When a surface Cu atom (bonded to 9 Cu, and to O of the adsorbate; 0.1 Å above the adsorbate-free surface's top heavy atom; one of 4 alike) beside the adsorbed product of the step O2 → O* + O* (O2 dissociates at its O-O bond) on pristine Cu(111) (surface coverage 1.14 nm⁻²) is calculated with r2SCAN+rVV10 (remark: the product may have lower forms), the shortest bond length Cu-Cu is 2.46 Å, the longest bond length Cu-Cu is 2.70 Å and the bond length Cu-O (to the adsorbate) is 1.87 Å.